We ran r2SCAN meta-GGA on Cu5PSe4Cl2 (Amm2) and found that its electron effective mass is 0.26 m0.